First-principles data

At the PBEsol level, YSi3 (I4/mmm, No. 139) shows a density of states within about 0.4 eV of the Fermi energy of 0.371 states/eV per atom. According to PBEsol, a (100)-oriented ScMn2Al5 surface (I4/mmm, No. 139) (7.8 Å film) has an E_surf of 1.90 J/m2. At the r2SCAN level, Al4NPAs2 (Pmm2, No. 25) shows a density of states within about 0.4 eV of the Fermi energy of 0.026 states/eV per atom. According to r2SCAN, a neutral Pd vacancy in HfRhPdSn (F-43m) (32-atom cell) has an average displacement of first-nearest-neighbor atoms away from the defect site of -0.066 Å and a largest displacement magnitude among host-lattice atoms of 0.078 Å. According to PET-OMat-S (machine-learned potential), MgHf2S4 (C2/m, No. 12) has a Voigt–Reuss–Hill shear modulus of 37.92 GPa, an isotropic Young's modulus in the Voigt–Reuss–Hill (VRH) scheme of 96.44 GPa, a Poisson's ratio (Hill) of 0.272, a longitudinal acoustic velocity (polycrystalline average) of 4.455 km s⁻¹, a polycrystalline transverse sound velocity of 2.494 km s⁻¹ and a Debye temperature from elastic wave velocities of 305.4 K. At the LDA level, a neutral P vacancy (site 3 of 5) in Mo8P5 (Pm) (26-atom cell, Mo-rich) (remark: doubtful: it includes the strain energy of another functional's geometry) shows a ΔE_f of 2.17 eV. According to r2SCAN, a (110)-oriented Ba2AuP surface (Fm-3m, No. 225) (8.3 Å film) has a valence band maximum below the vacuum level of 3.00 eV. According to optB88-vdW, a sheet of TaSe2 (R-3m) (3 layers) has a cleaving energy of 0.42 J/m2. At the r2SCAN level, Au2Ag8In (C2/m, No. 12) shows an atomic volume of 17.7 Å³ per atom. According to BLYP, Ga substituting for Zn (site 3 of 3) in Zn12In (I4/mmm, No. 139) (8.33% Ga) has a density of states within about 0.4 eV of the Fermi energy of 0.310 states/eV per atom. According to HSE06, Mg2Sc3MnS8 (R-3m) has a maximum site-projected spin moment of 4.169 μ_B. According to r2SCAN+SOC, a (100)-oriented SrPd2Si2 surface (I4/mmm, No. 139) (8.5 Å film) (remark: doubtful: it includes the strain energy of another functional's geometry) has an E_surf of 1.09 J/m2.